Calculated properties

| Compound | Case | Method | Remark | Energy relative to the wurtzite film [meV per formula unit] |
|---|---|---|---|---|
| magnesium and silicon co-doped AlN, hexagonal BN-like polymorph with planarity enforced, 16.7% and 16.7% of cation sites respectively | epitaxially strained to the (0001) plane of the wurtzite phase at -3% biaxial strain, single Al32Mg8Si8N48 SQS | HSE06 on r2SCAN+rVV10 geometries | not checked against measurements | 642.6 |
| Be-substituted ZnO in the layered hexagonal phase, kept flat, with Be at 8.33% cation-site occupancy | epitaxially strained to the (0001) plane of the wurtzite phase at -3% biaxial strain, single Zn44Be4O48 SQS | r2SCAN+rVV10 | not checked against measurements | 353.2 |
| layered hexagonal (held flat) AlN with Mg on 16.7% of the cation sites and Hf on 16.7% of the cation sites | clamped to the wurtzite phase's (0001) plane at -2% biaxial strain, one quasi-random Al32Mg8Hf8N48 cell | r2SCAN+rVV10 | not checked against measurements | 400.9 |
| calcium and hafnium co-doped GaN, hexagonal BN-like polymorph with planarity enforced, 8.33% and 8.33% of cation sites respectively | epitaxially strained to the (0001) plane of the wurtzite phase at +2% biaxial strain, single Ga40Ca4Hf4N48 SQS | DFT-PBEsol | not checked against measurements | 324.2 |
| layered hexagonal AlN held planar, containing substitutional oxygen on 6.25% of anion sites compensated by vacancies on 2.08% of cation sites | clamped to the wurtzite phase's (0001) plane at +3% biaxial strain, Al47N45O3 cell | r2SCAN+rVV10 | not checked against measurements | 194.3 |
| calcium and hafnium co-doped GaN, hexagonal BN-like polymorph with planarity enforced, 16.7% and 16.7% of cation sites respectively | epitaxially strained to the (0001) plane of the wurtzite phase at +2% biaxial strain, single Ga32Ca8Hf8N48 SQS | DFT-r2SCAN | not checked against measurements | 257.0 |